Within PBEsol on HSE06 geometries, Zn_Al-C_O in alpha-Al2O3 (charge 0, spin 1/2, about C1 symmetry, nucleus: C with 1 O at 1.57 Å and 3 Al at 1.94 to 2.04 Å, part of the defect and with the most spin) (remark: this charge is never the stable one) is found to have an isotropic ¹³C hyperfine coupling a of 53.8 MHz, an axial ¹³C hyperfine coupling b (A∥ = a + 2b) of 64.9 MHz and a net spin on the atom (in its Voronoi cell) of 0.630 electrons.